First-principles data

[rev-vdW-DF2] CCCHCCF2 adsorbed on Al/Cu-terminated θ-CuAl2(101): d_min(C–Al), adsorbate C to surface Al = 1.97 angstrom, d_min(C–Cu), adsorbate C to surface Cu = 2.20 angstrom, longest C-C bond length in the adsorbate = 1.47 angstrom, C–H bond length in the adsorbate = 1.09 angstrom, C–F bond length in the adsorbate = 1.33 angstrom
[rev-vdW-DF2] CH2C(CH)N adsorbate on Al/Cu-terminated η2-CuAl(001) slab (axes b < c < a) (remark: the surface itself rearranges): d_min(C–Al), adsorbate C to surface Al = 1.99 angstrom, d_min(C–Cu), adsorbate C to surface Cu = 2.04 angstrom, d_min(N–Al), adsorbate N to surface Al = 1.87 angstrom, length of the longest C-H bond within the adsorbed species = 1.10 angstrom, longest C-C bond length in the adsorbate = 1.47 angstrom, C–N bond length in the adsorbate = 1.35 angstrom
[r²SCAN+rVV10] RuCp2 adsorbed on AlN(0001), with three F for every four top Al atoms, undissociated, 1.00 molecules/nm² (remark: the slab has an unscreened polarization field; a bond of the surface opens): d_min(C_ads-Al_surf) = 2.40 angstrom, largest change in Ru-C bond length on adsorption = -0.040 angstrom, largest change in carbon-carbon bond length on adsorption = 0.031 angstrom, largest change in C-H bond length on adsorption = 0.014 angstrom